DFT results

Crystal	Space group	Case	Theory	Remark	Result
H-terminated Si(110) (one H per surface Si atom)	-	etch step (*Si)(*SiH)2Si(OH) + H2O2(g) → (*SiH)2Si(OH)2 + *Si(OH) (H2O2 breaking the Si-Si back bond), 1.25 nm² cell	rev-vdW-DF2//r²SCAN+rVV10	not checked against measurements	E_rxn (product minus isolated reactants) -4.48 eV
rock salt AlN with Si on 6.25% of the cation sites and compensating vacancies on 2.08% of the cation sites	-	stress-free, one quasi-random Al44Si3N48 cell	r²SCAN+rVV10	this method missed its lab check	energy referenced to the wurtzite polymorph 301.5 meV per formula unit
alpha-Al2O3	R-3c	interstitial O, charge -1, spin 1/2, about C2 symmetry, nucleus: Al with 7 O at 1.85 to 2.14 Å, 1.85 Å from the atom with the most spin, mean of 2 alike	hybrid DFT (HSE06)	this charge is never the stable one	²⁷Al nuclear quadrupole coupling constant (NQCC) 2.27 MHz; η 0.52; site spin magnetisation (Voronoi-cell integration) -0.008 electrons; integrated s spin density inside the atomic PAW sphere -0.004 electrons; local p-channel spin population (PAW-sphere projection) -0.004 electrons
low-density amorphous InGaZnO4 (5.53 g/cm³)	-	In atom (bonded to 5 O; 3.01 Å from the defect) at interstitial H (charge -1; as a hydroxyl; nearest metals In at 2.5 Å, In at 2.7 Å, Ga at 2.9 Å, In at 3.0 Å and Ga at 3.0 Å)	LAK on r²SCAN geometries	such values missed their lab check, which had only other elements; a learned potential made the glass; it may ionize in a larger cell; metals trap two of the electrons, and in HSE06 such forms are almost never as stable as charge +1	C_Q(¹¹⁵In) 180 MHz
gaseous InCl3(NHMe2)	-	name: trichloro(dimethylamine)indium	ωB97M-V//ωB97X-D3(BJ)	-	weight of Cl-centered 3p orbitals in the vertical-ionization hole orbital 99 %; RMS radius of the orbital vacated by vertical ionization 2.3 Å
N vacancy near the interface of Si3N4 on polar GaN surfaces	-	1.4 Å into the amorphous Si3N4 from interface 2, the N face, (000-1), of GaN against Si3N4, total charge +2, reaction: H in the N vacancy → the vacancy + H on a nearby anion	DFT (r2SCAN)	one path at one site in one model; not checked against measurements	Ea,fwd 0.99 eV; activation energy of the reverse reaction 2.46 eV; total-energy change from initial to final state -1.47 eV
gaseous PtBr⁺	-	triplet, cation of: platinum monobromide	PBE0-D3(BJ)//ωB97X-D3(BJ)	the singlet is spin-contaminated, so the true gap is probably about twice this	singlet energy relative to the triplet (without ZPE) 0.11 eV
bare monoclinic HfO2(-111)	-	F atom (bonded to 2 Hf of the surface) of reacted F2 (split into 2 × F (on Hf)), coverage 0.76 per nm²	r²SCAN ΔSCF on r²SCAN+rVV10 geometries	not checked against measurements; other products may be lower	F 1s core-level shift with respect to F bound to another F in gaseous F2 -6.87 eV; initial-state term of ΔEB(F 1s) relative to F bonded to F in gaseous F2 -3.78 eV; screening contribution to the F 1s binding energy shift vs. F bonded to F in gaseous F2 -3.09 eV
clean Rh(111)	-	N atom (in C6H18N3Si; bonded to 2 C and Si, and to Rh of the surface; one of 2 alike) of reacted SiH(NMe2)3 (split into C6H18N3Si (on Rh) and H (on Rh)), coverage 1.01 per nm²	RPBE ΔSCF on r²SCAN+rVV10 geometries	not checked against measurements; other products may be lower	chemical shift ΔEb of the N 1s core level, vacuum-referenced by adding the adsorbate-free surface's work function, relative to N bound to 2 C and Si in an isolated HSi(NMe2)3 molecule 0.25 eV
an O vacancy holding two H in amorphous In-Zn oxide (In:Zn = 1:1)	-	mean over sites	HSE06 + transition-state theory with r²SCAN prefactors	a learned potential made the glass; not checked against measurements	log10(k/s⁻¹) of the lowest-barrier metal-to-metal H hop at 100 °C, q = 0 4.7; log10(k/s⁻¹) of the lowest-barrier metal-to-metal H hop at 250 °C, q = 0 7.2; log10(k/s⁻¹) of the lowest-barrier metal-to-metal H hop at 400 °C, q = 0 8.6
amorphous oxide with a metal composition of In:Ga:Zn = 1:3:6	-	In atom (bonded to 5 O; 3.87 Å from the defect) at an O vacancy (charge 0; the missing O was bonded to 1 Ga and 3 Zn; nearest metals Zn at 1.5 Å, Ga at 1.5 Å, Zn at 2.0 Å, Zn at 2.3 Å and Zn at 3.4 Å)	LAK on r²SCAN geometries	such values missed their lab check, which had only other elements; a learned potential made the glass	C_Q(¹¹⁵In) 170 MHz
Mo	Im-3m	exchange of a solute Ta atom with a neighboring Mo vacancy, 2.73 Å jump with fractional vector 0.5, 0.5, 0.5	RPBE + a wind-force scattering model	the same calculation in r2SCAN missed its lab check; its sign is often wrong in transition metals	electron-wind parameter K = ρZ_wind for I ∥ jump vector, counted negative when the wind drives the atom along the electron flow 86 micro-ohm cm
cleavage of fluorine from surface-bound SiFCH3, with SiCH3 and F both staying adsorbed, on NiSi2(111) terminated by silicon	-	-	harmonic transition-state theory on r²SCAN+rVV10//rev-vdW-DF2	the same calculation in rev-vdW-DF2 missed its lab check on barriers	200 °C forward rate constant, log10(k/s⁻¹) 7.3; 300 °C forward rate constant, log10(k/s⁻¹) 8.2; 400 °C forward rate constant, log10(k/s⁻¹) 8.8; base-10 logarithm of the per-site reverse rate constant in s⁻¹ at 300 °C and unit coverages 5.2
Ti	P63/mmc	In on Ti's site at the I2 stacking fault on (0001)	DFT (r2SCAN)	not checked against measurements	segregation energy at the site closest to the fault plane (negative = bound) -0.401 eV
gaseous 3-hexyne	-	C atom (bonded to 2 C; one of 2 alike), isolated molecule	PBEsol ΔSCF on r²SCAN+rVV10 geometries	-	C 1s core-electron binding energy (CEBE) relative to vacuum after calibration to a single measured line 289.93 eV; ΔBE(C 1s) vs. gas-phase CH4 (reference C bonded to 4 H) -0.91 eV
the aqueous cleavage of the Si-O bond of Si(OH)3-OB(OH)2 (a cluster model of borosilicate glass) by HF	-	3 further explicit waters, etchant at 1 mol/L, associative path	ωB97M-V/SMD//B3LYP-D4	this method missed its lab check; the change with temperature is unreliable	ΔG‡(80 °C, largest rise from reactants or any earlier minimum) 74.8 kJ/mol; log10 k (Eyring, per bond, k in s⁻¹, 80 °C, 1 M etchant) 1.8
amorphous SiO2 with 4.1 Si-CH3 per nm²	-	band of the Si-C stretch of CH3 bonded to Si (mixed with the motion of the slab's own bonds; 4 modes per cell), 1.5 nm² cell	r²SCAN+rVV10	such values missed their lab check in r2SCAN+rVV10; one small patch, and a learned potential made the glass; less sure, as it couples to atoms that were held	ω_harm (intensity-weighted mean) 775 cm^-1; harmonic frequency with H replaced by D 697 cm^-1
Y adatom on free-standing graphene with a tetravacancy (one C and its three nearest neighbours removed)	-	where it lands	r²SCAN+rVV10	this method missed its lab check	d⊥ from the sheet mid-plane 1.17 Å
gaseous Ti(NH3)⁺	-	quartet, cation of: amminetitanium	r²SCAN-D4//ωB97X-D3(BJ)	the doublet is spin-contaminated, so the true gap may differ much	electronic energy difference E(doublet) − E(quartet) 0.75 eV
NiSi	Pnma	freestanding 1.34 nm thick membrane with (010) surface orientation, made, 8 atomic layers, 300 K, current along [100]	PBEsol on rescaled r²SCAN geometries	not checked against measurements	ballistic Landauer conductance per unit width at μ − EF = -0.2 eV 8.38 G₀/nm; ballistic Landauer conductance per unit width at μ − EF = -0.1 eV 9.22 G₀/nm; ballistic Landauer conductance per unit width at μ − EF = +0.1 eV 10.8 G₀/nm; ballistic Landauer conductance per unit width at μ − EF = +0.2 eV 10.7 G₀/nm
CuAl2	I4/mcm	off-center substitutional H at the Cu site	r²SCAN + defect scattering theory	not checked against measurements	direction-averaged residual resistivity per atomic percent in the dilute limit 4.04 μΩ cm per at.%; a-axis residual resistivity per atomic percent in the dilute limit 4.30 μΩ cm per at.%; out-of-plane (c-axis) residual resistivity per at.%, dilute limit 3.51 μΩ cm per at.%
dissociation of adsorbed SiI3CH3 to adsorbed CH3 and SiI3 on Si-terminated TiSi(210) (lattice constants b < c < a)	-	-	harmonic transition-state theory on RPBE//rev-vdW-DF2	an adsorbate has partly split; only an estimate, as no saddle converged; further bonds break past the saddle	200 °C forward rate constant, log10(k/s⁻¹) -2.2; 300 °C forward rate constant, log10(k/s⁻¹) 0.5; 400 °C forward rate constant, log10(k/s⁻¹) 2.4; base-10 logarithm of the per-site reverse rate constant in s⁻¹ at 300 °C and unit coverages 2.6
gas-phase dissociative ionization e⁻ + BH2Et → BHEt⁺ + H + 2 e⁻	-	-	ωB97M-V//ωB97X-D3(BJ)	not checked against measurements	thermochemical threshold at 0 K 11.19 eV
rutile SnO2	P42/mnm	Ni on Sn's site	DD-RSH-CAM	this method missed its lab check on levels	ZPL (h⁺ capture at q = -2) 2.76 eV; reorganization energy for hole capture by the q = -2 defect 0.84 eV; average phonon energy ⟨ħω⟩ for hole trapping at a defect of charge -2 76 meV; Huang–Rhys factor (lower bound) for hole capture in the -2 charge state 11.0; classical activation energy for non-radiative capture of a hole by the defect with charge -2 1.10 eV; PL band maximum ħω_max for radiative capture of a VBM hole in charge state -2 1.92 eV
aqueous cleavage of the In-O bond of In(OH)2(H2O)-OZn(OH)(H2O)2 (a cluster model of an oxide of In, Ga, Zn or Sn, such as IGZO or ITO) by oxalic acid	-	3 further explicit waters, etchant at 1 mol/L, an alternative to the lowest path found, a path on which the metal first binds the new group	PBE0-D3(BJ)/SMD//B3LYP-D4	this method missed its lab check; the metal has fewer neighbors than in many solids, so may react far more easily than its film; the metal may hold too few waters; ωB97M-V's barriers on metals are below measured ones; forms with a further bridge, which can be much lower, were left out	ΔG‡(25 °C, largest rise from reactants or any earlier minimum) 40.2 kJ/mol
hydrolysis of a silicon nitride cage cluster (Si4(NH)6, SiH-NH at the reacting corner, H at the others) at that corner's Si–N bond in water with assistance from H3PO4	-	3 further explicit waters, etchant at 1 mol/L, associative path	ωB97M-V/C-PCM//B3LYP-D4	this method missed its lab check; the change with temperature is unreliable; rough, as its top isn't a saddle; ωB97M-V's Si-N barriers are far below those from measured etch rates	log10 k (Eyring, per bond, k in s⁻¹, 80 °C, 1 M etchant) 7.7; log10 k (Eyring, per bond, k in s⁻¹, 160 °C, 1 M etchant) 7.0
dissociation of adsorbed SiIOCH(CH3)2 into adsorbed CH3CH(CH3)O and SiI on the Si-terminated C54 TiSi2(111) surface	-	-	optB88-vdW//rev-vdW-DF2	the same calculation in rev-vdW-DF2 missed its lab check	energy barrier for the surface reaction from the adsorbed initial state 0.71 eV
a-InZnO (In:Zn = 1:3)	-	O atom (bonded to 1 In and 3 Zn; 3.07 Å from the defect) at an O vacancy (charge 0; the missing O was bonded to 4 Zn; nearest metals Zn at 1.5 Å, Zn at 1.9 Å, Zn at 2.2 Å, Zn at 2.3 Å and Zn at 3.3 Å)	DFT (r2SCAN)	not checked against measurements; a learned potential made the glass; includes a lasting rearrangement of the glass; with the core hole its sign may differ	O 1s BE shift (initial state only) vs. mean O BE of the defect-free film 0.23 eV; ΔEB(O 1s, initial state) with respect to the same site in the defect-free cell -0.04 eV
CH2CHCHC* dissociation to CHCHCHC* + H* on the CoSi(100) surface exposing both Co and Si	-	-	rev-vdW-DF2	not checked against measurements	energy change of the surface reaction, each species adsorbed on its own -0.12 eV
the reaction H2* → 2 H* on Al-terminated Al3Ti(110)	-	-	optB88-vdW//rev-vdW-DF2	not checked against measurements	energy change of the surface reaction, each species adsorbed on its own -0.21 eV
gaseous Fe(O2CH)2	-	name: bis(formato)iron	ωB97M-V without VV10//ωB97X-D3(BJ)	-	magnitude of the dipole moment 0.01 D
aqueous-phase hydrolysis of the Al-Sb linkage by H3O⁺ in the Al(OH)2(H2O)-SbH2 cluster representing AlSb	-	3 further explicit waters, etchant at 1 mol/L, hydrolysis	r²SCAN-D4/SMD//B3LYP-D4	this method missed its lab check; the metal has fewer neighbors than in many solids, so may react far more easily than its film; the metal may hold too few waters; ωB97M-V's barriers on metals are below measured ones	ΔG‡(25 °C, largest rise from reactants or any earlier minimum) 37.3 kJ/mol; log10 k (Eyring, per bond, k in s⁻¹, 25 °C, 1 M etchant) 6.3